DFT results

Q: What does HSE06 on r2SCAN geometries give for an O atom (neighbours In at 2.05 Å (which has 5 O), In at 2.09 Å (6 O), In at 2.16 Å (6 O); 2.6 Å from the defect) at interstitial H (charge -1; as H on metal; nearest metals In at 1.7 Å, Ga at 2.4 Å, In at 2.6 Å, In at 3.1 Å and In at 3.2 Å) in non-crystalline InGaZnO4 (remark: such values missed their lab check; a learned potential made the glass; usually not the lowest form at this charge)?
A: The C_Q (e²qQ/h) of ¹⁷O is 4.60 MHz and the asymmetry η_Q of the quadrupole coupling tensor is 0.26.

Task: estimate the r²SCAN result for an O atom (bonded to 2 Ga and 2 Zn at 1.89 to 2.12 Å) in amorphous In-Ga-Zn-O (In:Ga:Zn = 1:3:2) (defect-free, quenched sample 3) (remark: such values missed their lab check; a learned potential made the glass).
Answer: C_Q (e²qQ/h) of ¹⁷O -3.68 MHz and asymmetry η_Q of the quadrupole coupling tensor 0.76

Task: estimate the r²SCAN result for an O atom (bonded to 1 In and 2 Ga; 3.31 Å from the defect) at an O vacancy holding two H (charge 0; as two H on metals; the missing O was bonded to 3 In; nearest metals In at 1.9 Å, In at 2.2 Å, In at 2.3 Å, Zn at 2.9 Å and Zn at 3.2 Å) in amorphous In-Ga-Zn-O (In:Ga:Zn = 4:2:3) (remark: such values missed their lab check; a learned potential made the glass).
Answer: C_Q (e²qQ/h) of ¹⁷O 5.44 MHz and asymmetry η_Q of the quadrupole coupling tensor 0.40